Simulation summary

DFT (LDA) predicts that In₃AlN₃As (Pm, No. 6) (-2.4% biaxial strain parallel to (100)) has an energy relative to the unstrained cell of 14.49 meV/atom.

GFN1-xTB (tight binding) predicts that Pb₂Se₃ (R3̄c, No. 167) (-0.5% biaxial strain parallel to (0001)) has an energy relative to the unstrained cell of 0.196 meV/atom and a mean in-plane stress, positive in tension of -0.354 GPa.

PET-OMat-S (machine-learned potential) predicts that Cu₆InSn (P6̄m2, No. 187) (+0.75% biaxial strain parallel to (0001)) has an energy relative to the unstrained cell of 0.856 meV/atom and a mean in-plane stress, positive in tension of 1.257 GPa.

MACE-MPA-0 (machine-learned potential) gives Cu6TaVTe8 (P-4m2) (+2% biaxial strain in the (110) plane) an energy relative to the unstrained cell of 3.950 meV/atom and a mean in-plane stress, positive in tension of 1.150 GPa.